DFT results

FeErC (space group P4₂/mmc) by r2SCAN → density 8.45 g/cm³, energy above competing phases 25 meV/atom, states at Fermi level 0.17 per eV per atom
thulium(III) telluride (Tm₂Te₃) (space group Fddd) by r²SCAN+rVV10 → density 7.25 g/cm³, energy above competing phases -73 meV/atom
Be3TeS2 (space group Cmc21) by r²SCAN+rVV10 → density 3.61 g/cm³, energy above competing phases 69 meV/atom, cohesive energy 4.30 eV/atom
Mo₄RhCr₃Cu₆O₂₄ (space group C2/c) by r2SCAN → density 5.94 g/cm³, energy above competing phases 23 meV/atom, cohesive energy 5.07 eV/atom
AlHfB₄ (space group P6/mmm) by r2SCAN → density 7.49 g/cm³, energy above competing phases 90 meV/atom, cohesive energy 6.27 eV/atom, states at Fermi level 0.21 per eV per atom
selenium (Se) (space group P2/c) by r²SCAN+rVV10 → density 4.67 g/cm³, cohesive energy 2.68 eV/atom [measured: Se (P3121): cohesive energy = 227.2 kJ/mol, or 2.355 eV per atom (sublimation enthalpy at 298 K); Se (phase not stated): density = 4.79 g/cm³ (one of several solid forms)]
HfZnGa2 (space group P4/mmm) by PBEsol → density 10.00 g/cm³, energy above competing phases -5 meV/atom, states at Fermi level 0.26 per eV per atom
Bi₂Na₄O (space group P2/m) by vdW-DF3-opt2 → density 5.45 g/cm³, energy above competing phases 36 meV/atom, states at Fermi level 0.24 per eV per atom
CaCu4Au (space group P-6m2) by r2SCAN → density 8.55 g/cm³, energy above competing phases 57 meV/atom, cohesive energy 3.73 eV/atom, states at Fermi level 0.36 per eV per atom
Au₃Pt (space group R3̄m) by r2SCAN → density 19.33 g/cm³, energy above competing phases 10 meV/atom, cohesive energy 3.98 eV/atom, states at Fermi level 0.37 per eV per atom
SrCuPt2O6 (space group Cmmm) by r²SCAN+U → density 8.76 g/cm³, energy above competing phases 43 meV/atom
Co₂ZnSe₄ (space group C2/m) by r²SCAN+rVV10 → density 6.69 g/cm³, energy above competing phases 143 meV/atom, cohesive energy 3.55 eV/atom
Mg₃ScB₈ (space group Fmmm) by r2SCAN → density 2.92 g/cm³, energy above competing phases 14 meV/atom, cohesive energy 5.25 eV/atom, states at Fermi level 0.22 per eV per atom
perovskite praseodymium scandate by r2SCAN → density 5.92 g/cm³, energy above competing phases -59 meV/atom [measured: density = 5.965 g/cm³ (perovskite, from unit-cell volume)]
Zn₃Li (space group Pnma) by r2SCAN → density 6.03 g/cm³, energy above competing phases 55 meV/atom, cohesive energy 1.61 eV/atom, states at Fermi level 0.23 per eV per atom
AlGaBaO₄ (space group P2₁) by r2SCAN → density 4.60 g/cm³, energy above competing phases 10 meV/atom, cohesive energy 5.69 eV/atom
Al₂MgGeO₆ (space group R3) by r²SCAN+U → density 4.54 g/cm³
Se₈S (space group C2) by r2SCAN → density 4.22 g/cm³, energy above competing phases 9 meV/atom, cohesive energy 2.57 eV/atom
Ga₄OSe₅ (space group P1) by r2SCAN → density 4.76 g/cm³, energy above competing phases 71 meV/atom, cohesive energy 3.55 eV/atom
Zn₅O₄F₂ (space group Amm2) by r2SCAN → density 4.87 g/cm³, energy above competing phases 132 meV/atom, cohesive energy 3.63 eV/atom
BiSb₃ (space group R3̄m) by r2SCAN → density 7.16 g/cm³, energy above competing phases 5 meV/atom, cohesive energy 2.48 eV/atom, states at Fermi level 0.078 per eV per atom
Ga₃In₅Sr₃BaGe₁₅ (space group R3) by r²SCAN+rVV10 → density 5.61 g/cm³, energy above competing phases 39 meV/atom, cohesive energy 3.67 eV/atom
Zn₉CaSi₂ (space group I4₁/amd) by r2SCAN → density 5.97 g/cm³, energy above competing phases 162 meV/atom, cohesive energy 2.08 eV/atom, states at Fermi level 0.27 per eV per atom
ZnMn4FeN6 (space group C2/m) by r2SCAN → density 6.43 g/cm³, energy above competing phases 72 meV/atom, cohesive energy 4.33 eV/atom, states at Fermi level 0.33 per eV per atom
indium monoxide (InO) (space group I4/mmm) by r2SCAN → density 5.96 g/cm³, cohesive energy 4.17 eV/atom
Nd3Sc2Ga3O12 (space group Ia-3d) by r2SCAN → density 5.95 g/cm³, energy above competing phases -37 meV/atom
PdMg₂Sb (space group Fm3̄m) by r2SCAN → density 5.93 g/cm³, cohesive energy 2.88 eV/atom, states at Fermi level 0.344 per eV per atom
Au₉RhY₅ (space group Cm) by r2SCAN → density 12.47 g/cm³, energy above competing phases 37 meV/atom, cohesive energy 4.66 eV/atom, states at Fermi level 0.36 per eV per atom
GaIn₄Ru₂₀Sc₁₅ (space group I4/m) by r2SCAN → density 8.30 g/cm³, energy above competing phases 17 meV/atom, cohesive energy 5.45 eV/atom, states at Fermi level 0.84 per eV per atom
SnLu₃Se₂ (space group Immm) by r2SCAN → density 9.03 g/cm³, energy above competing phases 42 meV/atom, cohesive energy 5.01 eV/atom, states at Fermi level 0.28 per eV per atom
Pt₅Mn (space group Cmmm) by r2SCAN → density 18.76 g/cm³, energy above competing phases -4 meV/atom, states at Fermi level 0.79 per eV per atom
La2Ge2Te (space group R-3m) by PBEsol → density 6.76 g/cm³, energy above competing phases -12 meV/atom, states at Fermi level 0.44 per eV per atom